DFT results

Q: What does r2SCAN meta-GGA give for ScZrLaSi [C2/m] (2 + 2 superlattice)?
A: The mean distance from Zr to its 10 nearest neighbours is 3.101 Å and the mean distance from Sc to its 10 nearest neighbours is 3.163 Å.